First-principles data

Al4SbPAs2 (space group No. 6) (+1.5% uniaxial strain along [001]) was studied in r2SCAN (remark: without LO-TO splitting), where its highest zone-center phonon frequency equals 401 cm⁻¹.
Mg4S2SeTe (space group No. 156) was studied in PBEsol (remark: without LO-TO splitting), where its highest zone-center phonon frequency equals 380 cm⁻¹.
An isolated sheet of BiSbSeTe2 (+4% biaxial strain in its plane) was studied in LDA (remark: without LO-TO splitting), where its highest zone-center phonon frequency equals 170 cm⁻¹.
Within PET-OMat-S (machine-learned potential), ordered Sn0.5Si0.5Pb4 (space group No. 8) (remark: without LO-TO splitting) is found to have a highest zone-center phonon frequency of 254 cm⁻¹.
Ga2NAs (space group No. 115) was studied in r2SCAN (remark: without LO-TO splitting), where its highest zone-center phonon frequency equals 470 cm⁻¹.
Within r2SCAN, CuAu-I-type GaSb0.5As0.5 (+1.6% biaxial strain in the (100) plane) (remark: without LO-TO splitting) is found to have a highest zone-center phonon frequency of 239 cm⁻¹.
Sr2PdO3 (space group No. 71) (+1.5% biaxial strain in the (100) plane, other dimensions held) was studied in r2SCAN (remark: without LO-TO splitting), where its highest zone-center phonon frequency equals 565 cm⁻¹.
Within AIREBO (force field), C (space group Fd-3m) (-0.5% biaxial strain in the (111) plane) (remark: without LO-TO splitting) is found to have a highest zone-center phonon frequency of 1662 cm⁻¹. As measured, unstrained C (diamond, Fd-3m) has a highest zone-centre phonon of 1332 cm⁻¹ (single crystal, Raman).
Within PBE+D3(BJ), NbSe2Br2 (space group No. 12) (+1.2% biaxial strain in the (001) plane) (remark: without LO-TO splitting) is found to have a highest zone-center phonon frequency of 336 cm⁻¹.
Within PBEsol, double perovskite Ba2ScNbO6 (space group Fm-3m) (remark: without LO-TO splitting) is found to have a highest zone-center phonon frequency of 793 cm⁻¹.
Within PBEsol, an isolated sheet of ordered Hf0.5Zr0.5O2 (+1% uniaxial strain in its plane, at right angles to a shortest lattice vector) (remark: without LO-TO splitting) is found to have a highest zone-center phonon frequency of 636 cm⁻¹.
Within PET-OMat-S (machine-learned potential), W3MoO12 (space group P4/mmm) (remark: without LO-TO splitting) is found to have a highest zone-center phonon frequency of 988 cm⁻¹.
Within PBE, HfTaC2 (space group No. 123) (on the lattice of TiTaC2) (remark: without LO-TO splitting) is found to have a highest zone-center phonon frequency of 717 cm⁻¹.
A sheet of Sb2Te3 (+2% biaxial strain in its plane) was studied in r2SCAN (remark: without LO-TO splitting), where its highest zone-center phonon frequency equals 167 cm⁻¹.
Within PBE, γ-TiH (space group P42/mmc) (+3% biaxial strain in the (001) plane) (remark: without LO-TO splitting) is found to have a highest zone-center phonon frequency of 1385 cm⁻¹.
Within r2SCAN, BaPbSn2O6 (space group No. 38) (+1% biaxial strain in the (001) plane, other dimensions held) (remark: without LO-TO splitting) is found to have a highest zone-center phonon frequency of 666 cm⁻¹.